DFT results

We ran DFT-PBEsol on trigonal Al2NP [P3m1] (remark: doubtful) and found that its linear thermal expansion coefficient perpendicular to the c axis at 300 K is 6.336 ppm/K and its linear thermal expansion coefficient parallel to the c axis at 300 K is 1.189 ppm/K.